DFT results

| crystal | system | functional | remark | per-antisite average segregation energy relative to a bulk RhAl substitutional site (negative values favour segregation) [eV] |
|---|---|---|---|---|
| substitutional Rh on the Al site at the 52.2° Σ75 (3 -4 0)/(2 -11 10) asymmetric grain boundary in CsCl-type RhAl | lowest arrangement found, 3.01 antisite atoms per nm² | RPBE | not checked against measurements | -1.22 |